H(ads) on bare MgO(100), atomic adsorption, coverage 0.71 per nm² / r²SCAN+rVV10 / substrate deformation energy E_def,sub: 0.55 eV / interaction term of the adsorption energy, with adsorbate and surface in their deformed geometries: -1.22 eV / nonlocal dispersion contribution to the adsorption energy: -0.08 eV / change in zero-point vibrational energy on adsorption: 0.26 eV / maximum adsorbate vibrational wavenumber (harmonic approximation): 2914 cm⁻¹
thiophene adsorbed on bare RuO2(110), coverage 0.85 per nm², intact / r²SCAN+rVV10 (remark: the slab's magnetism is unchecked; the slab's magnetism is probably much exaggerated) / substrate deformation energy E_def,sub: 2.41 eV / distortion energy of the adsorbate, E_dist,ads: 3.59 eV / interaction term of the adsorption energy, with adsorbate and surface in their deformed geometries: -8.25 eV / nonlocal dispersion contribution to the adsorption energy: -0.61 eV
HNMe2 adsorbed on bare monoclinic ZrO2(-111), coverage 0.75 per nm², intact / r²SCAN+rVV10 / substrate deformation energy E_def,sub: 0.18 eV / distortion energy of the adsorbate, E_dist,ads: 0.03 eV / interaction term of the adsorption energy, with adsorbate and surface in their deformed geometries: -1.78 eV / nonlocal dispersion contribution to the adsorption energy: -0.31 eV
PH3 adsorbate on hydroxylated rutile SnO2(110) with surface densities of 4.7 nm⁻² terminal OH and 4.7 nm⁻² bridging OH, coverage 0.78 per nm², intact / r²SCAN+rVV10 / substrate deformation energy E_def,sub: 0.05 eV / distortion energy of the adsorbate, E_dist,ads: 0.01 eV / interaction term of the adsorption energy, with adsorbate and surface in their deformed geometries: -0.36 eV / nonlocal dispersion contribution to the adsorption energy: -0.14 eV / change in zero-point vibrational energy on adsorption: 0.05 eV / maximum adsorbate vibrational wavenumber (harmonic approximation): 2438 cm⁻¹
AlMe2Cl adsorbed on bare β-Si3N4(0001), coverage 0.67 per nm², intact / r²SCAN+rVV10 (remark: the surface is metastable, as it has a lower form; at best metastable, as a reacted form is lower in r2SCAN+rVV10) / substrate deformation energy E_def,sub: 1.08 eV / distortion energy of the adsorbate, E_dist,ads: 4.04 eV / interaction term of the adsorption energy, with adsorbate and surface in their deformed geometries: -9.30 eV / nonlocal dispersion contribution to the adsorption energy: -0.42 eV
AlH3(NMe3) adsorbed on bare NiSi(010), in the setting Pnma, whose b is the shortest axis, coverage 0.89 per nm², intact / r²SCAN+rVV10 (remark: the thin slab distorts; the surface is metastable, as it has a lower form; at best metastable, as a reacted form is lower in r2SCAN+rVV10) / substrate deformation energy E_def,sub: 0.49 eV / distortion energy of the adsorbate, E_dist,ads: 0.60 eV / interaction term of the adsorption energy, with adsorbate and surface in their deformed geometries: -3.53 eV / nonlocal dispersion contribution to the adsorption energy: -0.45 eV
EtCOOH adsorbed on bare Ir(111), coverage 0.98 per nm², intact / r²SCAN+rVV10 / substrate deformation energy E_def,sub: 0.06 eV / distortion energy of the adsorbate, E_dist,ads: 0.15 eV / interaction term of the adsorption energy, with adsorbate and surface in their deformed geometries: -1.27 eV / nonlocal dispersion contribution to the adsorption energy: -0.37 eV
adsorbed HF on an isolated S-deficient MoS2 monolayer, one out of every 16 upper-face S atoms being absent, coverage 0.72 per nm², intact / r²SCAN+rVV10 / substrate deformation energy E_def,sub: 0.00 eV / distortion energy of the adsorbate, E_dist,ads: 0.01 eV / interaction term of the adsorption energy, with adsorbate and surface in their deformed geometries: -0.24 eV / nonlocal dispersion contribution to the adsorption energy: -0.09 eV / change in zero-point vibrational energy on adsorption: 0.03 eV / maximum adsorbate vibrational wavenumber (harmonic approximation): 3755 cm⁻¹
Si(nPr)(OMe)3 adsorbed on Ru(0001), with a full layer of H in fcc hollows, coverage 0.63 per nm², intact / r²SCAN+rVV10 / substrate deformation energy E_def,sub: 0.01 eV / distortion energy of the adsorbate, E_dist,ads: 0.07 eV / interaction term of the adsorption energy, with adsorbate and surface in their deformed geometries: -0.92 eV / nonlocal dispersion contribution to the adsorption energy: -0.68 eV
hexafluoroacetylacetone (enol) adsorbed on amorphous HfO2 with 6.7 OH per nm², coverage 0.84 per nm², intact / r²SCAN+rVV10 (remark: one small patch, and a learned potential made the glass; at best metastable, as a reacted form is lower in r2SCAN+rVV10; a bond of the surface opens) / substrate deformation energy E_def,sub: 3.16 eV / distortion energy of the adsorbate, E_dist,ads: 2.33 eV / interaction term of the adsorption energy, with adsorbate and surface in their deformed geometries: -6.92 eV / nonlocal dispersion contribution to the adsorption energy: -0.78 eV
H2 on fluorinated β-Ga2O3(010) (2.9 terminal F and 8.7 bridging F per nm²), coverage 0.73 per nm², intact / r²SCAN+rVV10 (remark: the surface is metastable, as it has a lower form) / substrate deformation energy E_def,sub: 0.05 eV / distortion energy of the adsorbate, E_dist,ads: 0.01 eV / interaction term of the adsorption energy, with adsorbate and surface in their deformed geometries: -0.33 eV / nonlocal dispersion contribution to the adsorption energy: -0.05 eV / change in zero-point vibrational energy on adsorption: 0.13 eV / maximum adsorbate vibrational wavenumber (harmonic approximation): 4118 cm⁻¹
HCl adsorbed on amorphous SiO2 with 4.1 Si-CH3 per nm², coverage 0.69 per nm², intact / r²SCAN+rVV10 (remark: one small patch, and a learned potential made the glass) / substrate deformation energy E_def,sub: 0.02 eV / distortion energy of the adsorbate, E_dist,ads: 0.01 eV / interaction term of the adsorption energy, with adsorbate and surface in their deformed geometries: -0.40 eV / nonlocal dispersion contribution to the adsorption energy: -0.13 eV / change in zero-point vibrational energy on adsorption: 0.05 eV / maximum adsorbate vibrational wavenumber (harmonic approximation): 2712 cm⁻¹
SiCl4 adsorbed on bare TaC(100), coverage 0.78 per nm², intact / r²SCAN+rVV10 / substrate deformation energy E_def,sub: 0.72 eV / distortion energy of the adsorbate, E_dist,ads: 4.27 eV / interaction term of the adsorption energy, with adsorbate and surface in their deformed geometries: -7.38 eV / nonlocal dispersion contribution to the adsorption energy: -0.68 eV / change in zero-point vibrational energy on adsorption: 0.00 eV / maximum adsorbate vibrational wavenumber (harmonic approximation): 768 cm⁻¹
EtSH adsorbed on bare cubic TaN(100), distorted, coverage 0.65 per nm², intact / r²SCAN+rVV10 (remark: the thin slab distorts; the surface is metastable, as it has a lower form) / substrate deformation energy E_def,sub: 0.12 eV / distortion energy of the adsorbate, E_dist,ads: 0.01 eV / interaction term of the adsorption energy, with adsorbate and surface in their deformed geometries: -1.29 eV / nonlocal dispersion contribution to the adsorption energy: -0.35 eV
NH3 adsorbed on bare InP(110), coverage 0.68 per nm², intact / r²SCAN+rVV10 / substrate deformation energy E_def,sub: 0.11 eV / distortion energy of the adsorbate, E_dist,ads: 0.01 eV / interaction term of the adsorption energy, with adsorbate and surface in their deformed geometries: -1.39 eV / nonlocal dispersion contribution to the adsorption energy: -0.13 eV / change in zero-point vibrational energy on adsorption: 0.11 eV / maximum adsorbate vibrational wavenumber (harmonic approximation): 3548 cm⁻¹
MoCl5 adsorbed on Si(111), with one H on each top Si atom, coverage 0.87 per nm², intact / r²SCAN+rVV10 (remark: the gap nearly closes, so it's sensitive to the cell and method) / substrate deformation energy E_def,sub: 0.01 eV / distortion energy of the adsorbate, E_dist,ads: 0.02 eV / interaction term of the adsorption energy, with adsorbate and surface in their deformed geometries: -0.53 eV / nonlocal dispersion contribution to the adsorption energy: -0.29 eV / change in zero-point vibrational energy on adsorption: 0.01 eV / maximum adsorbate vibrational wavenumber (harmonic approximation): 443 cm⁻¹
TaCl5(ads) on TiN(111) with oxygen termination (1 ML, next nitrogen sites) and an H:O ratio of 1:3 in the terminating layer, H being bound to O, coverage 1.08 per nm², intact / r²SCAN+rVV10 (remark: an idealized termination; a bond of the surface opens) / substrate deformation energy E_def,sub: 1.80 eV / distortion energy of the adsorbate, E_dist,ads: 0.76 eV / interaction term of the adsorption energy, with adsorbate and surface in their deformed geometries: -3.64 eV / nonlocal dispersion contribution to the adsorption energy: -0.35 eV / change in zero-point vibrational energy on adsorption: 0.01 eV / maximum adsorbate vibrational wavenumber (harmonic approximation): 403 cm⁻¹
O2 on clean hexagonal La2O3(0001), coverage 0.83 per nm², intact / r²SCAN+rVV10 / substrate deformation energy E_def,sub: 0.00 eV / distortion energy of the adsorbate, E_dist,ads: 0.00 eV / interaction term of the adsorption energy, with adsorbate and surface in their deformed geometries: -0.17 eV / nonlocal dispersion contribution to the adsorption energy: -0.09 eV / change in zero-point vibrational energy on adsorption: 0.02 eV / maximum adsorbate vibrational wavenumber (harmonic approximation): 1612 cm⁻¹
SiH2Cl2 adsorbed at the bare (110) facet of In0.5Ga0.5As, coverage 0.69 per nm², intact / r²SCAN+rVV10 (remark: the alloy is an ordered stand-in; at best metastable, as a reacted form is lower in r2SCAN+rVV10) / substrate deformation energy E_def,sub: 0.02 eV / distortion energy of the adsorbate, E_dist,ads: 0.02 eV / interaction term of the adsorption energy, with adsorbate and surface in their deformed geometries: -0.61 eV / nonlocal dispersion contribution to the adsorption energy: -0.27 eV / change in zero-point vibrational energy on adsorption: 0.01 eV / maximum adsorbate vibrational wavenumber (harmonic approximation): 2304 cm⁻¹
HfF4 adsorbed on the hydroxylated anatase TiO2 (001) surface (4.7 terminal OH nm⁻²), coverage 0.78 per nm², intact / r²SCAN+rVV10 (remark: the real surface's reconstruction is left out) / substrate deformation energy E_def,sub: 4.00 eV / distortion energy of the adsorbate, E_dist,ads: 4.17 eV / interaction term of the adsorption energy, with adsorbate and surface in their deformed geometries: -10.66 eV / nonlocal dispersion contribution to the adsorption energy: -0.57 eV / change in zero-point vibrational energy on adsorption: 0.05 eV / maximum adsorbate vibrational wavenumber (harmonic approximation): 633 cm⁻¹
HfCp2Cl2 adsorbed on bare Cu(111), coverage 1.14 per nm², intact / r²SCAN+rVV10 / substrate deformation energy E_def,sub: 0.04 eV / distortion energy of the adsorbate, E_dist,ads: 0.05 eV / interaction term of the adsorption energy, with adsorbate and surface in their deformed geometries: -1.01 eV / nonlocal dispersion contribution to the adsorption energy: -0.66 eV
COS adsorbed on Si0.5Ge0.5(100)-(2×1), with one H on each dimer atom, coverage 0.82 per nm², intact / r²SCAN+rVV10 (remark: one random arrangement of the alloy) / substrate deformation energy E_def,sub: 0.01 eV / distortion energy of the adsorbate, E_dist,ads: 0.00 eV / interaction term of the adsorption energy, with adsorbate and surface in their deformed geometries: -0.22 eV / nonlocal dispersion contribution to the adsorption energy: -0.16 eV / change in zero-point vibrational energy on adsorption: 0.01 eV / maximum adsorbate vibrational wavenumber (harmonic approximation): 2103 cm⁻¹
SiH2Cl2 adsorbed on AlN(0001) with NH2 on 3/4 of the top Al atoms and NH3 on the remaining 1/4, coverage 1.00 per nm², intact / r²SCAN+rVV10 (remark: the slab has an unscreened polarization field) / substrate deformation energy E_def,sub: 0.01 eV / distortion energy of the adsorbate, E_dist,ads: 0.00 eV / interaction term of the adsorption energy, with adsorbate and surface in their deformed geometries: -0.37 eV / nonlocal dispersion contribution to the adsorption energy: -0.23 eV / change in zero-point vibrational energy on adsorption: 0.01 eV / maximum adsorbate vibrational wavenumber (harmonic approximation): 2284 cm⁻¹
HfCl4/W(110), clean surface, coverage 0.88 per nm², intact / r²SCAN+rVV10 / substrate deformation energy E_def,sub: 0.28 eV / distortion energy of the adsorbate, E_dist,ads: 2.91 eV / interaction term of the adsorption energy, with adsorbate and surface in their deformed geometries: -6.28 eV / nonlocal dispersion contribution to the adsorption energy: -0.75 eV / change in zero-point vibrational energy on adsorption: 0.02 eV / maximum adsorbate vibrational wavenumber (harmonic approximation): 353 cm⁻¹
SiCl4 adsorbed on fluorinated bixbyite In2O3(111), with 10.1 F per nm², coverage 0.56 per nm², intact / r²SCAN+rVV10 (remark: one of several forms of this termination; at best metastable, as a reacted form is lower in r2SCAN+rVV10; a bond of the surface opens) / substrate deformation energy E_def,sub: 1.58 eV / distortion energy of the adsorbate, E_dist,ads: 2.35 eV / interaction term of the adsorption energy, with adsorbate and surface in their deformed geometries: -4.65 eV / nonlocal dispersion contribution to the adsorption energy: -0.50 eV / change in zero-point vibrational energy on adsorption: 0.03 eV / maximum adsorbate vibrational wavenumber (harmonic approximation): 657 cm⁻¹
BuSH adsorbed on bare Ge(100), with buckled dimers (p(2×2)), coverage 0.78 per nm², intact / r²SCAN+rVV10 / substrate deformation energy E_def,sub: 0.11 eV / distortion energy of the adsorbate, E_dist,ads: 0.06 eV / interaction term of the adsorption energy, with adsorbate and surface in their deformed geometries: -1.48 eV / nonlocal dispersion contribution to the adsorption energy: -0.40 eV
N(ads) on bare Cu2O(111), atomic adsorption, coverage 0.81 per nm² / r²SCAN+rVV10 (remark: distant slab atoms move, so it may depend on the cell's size; the surface is metastable, as it has a lower form) / substrate deformation energy E_def,sub: 0.99 eV / interaction term of the adsorption energy, with adsorbate and surface in their deformed geometries: -3.61 eV / nonlocal dispersion contribution to the adsorption energy: -0.10 eV / change in zero-point vibrational energy on adsorption: 0.10 eV / maximum adsorbate vibrational wavenumber (harmonic approximation): 654 cm⁻¹
SiH2(NEt2)2 adsorbed on hydroxylated bixbyite Y2O3(111), with 3.1 bridging OH per nm², coverage 0.52 per nm², intact / r²SCAN+rVV10 / substrate deformation energy E_def,sub: 0.63 eV / distortion energy of the adsorbate, E_dist,ads: 1.92 eV / interaction term of the adsorption energy, with adsorbate and surface in their deformed geometries: -4.63 eV / nonlocal dispersion contribution to the adsorption energy: -0.77 eV
HfCl4 adsorbed on bare Co(0001), coverage 1.19 per nm², intact / r²SCAN+rVV10 / substrate deformation energy E_def,sub: 0.37 eV / distortion energy of the adsorbate, E_dist,ads: 2.86 eV / interaction term of the adsorption energy, with adsorbate and surface in their deformed geometries: -5.43 eV / nonlocal dispersion contribution to the adsorption energy: -0.82 eV / change in zero-point vibrational energy on adsorption: 0.00 eV / maximum adsorbate vibrational wavenumber (harmonic approximation): 321 cm⁻¹
SiH2Cl2 adsorbed on bare CoSi2(111), ending in a Si-Co-Si trilayer, coverage 0.91 per nm², intact / r²SCAN+rVV10 (remark: at best metastable, as a reacted form is lower in r2SCAN+rVV10) / substrate deformation energy E_def,sub: 0.00 eV / distortion energy of the adsorbate, E_dist,ads: 0.00 eV / interaction term of the adsorption energy, with adsorbate and surface in their deformed geometries: -0.36 eV / nonlocal dispersion contribution to the adsorption energy: -0.25 eV / change in zero-point vibrational energy on adsorption: 0.01 eV / maximum adsorbate vibrational wavenumber (harmonic approximation): 2273 cm⁻¹
AlMe2(OiPr) adsorbed on amorphous Al2O3 with 7.2 OH per nm², coverage 0.90 per nm², intact / r²SCAN+rVV10 (remark: one small patch, and a learned potential made the glass; the surface is metastable, as it has a lower form; a bond of the surface opens) / substrate deformation energy E_def,sub: 1.63 eV / distortion energy of the adsorbate, E_dist,ads: 1.15 eV / interaction term of the adsorption energy, with adsorbate and surface in their deformed geometries: -5.35 eV / nonlocal dispersion contribution to the adsorption energy: -0.54 eV
NO adsorbed at the bare (110) facet of RuAl, coverage 1.00 per nm², intact / r²SCAN+rVV10 (remark: at best metastable, as a reacted form is lower in r2SCAN+rVV10) / substrate deformation energy E_def,sub: 0.29 eV / distortion energy of the adsorbate, E_dist,ads: 0.01 eV / interaction term of the adsorption energy, with adsorbate and surface in their deformed geometries: -3.14 eV / nonlocal dispersion contribution to the adsorption energy: -0.12 eV / change in zero-point vibrational energy on adsorption: 0.08 eV / maximum adsorbate vibrational wavenumber (harmonic approximation): 1828 cm⁻¹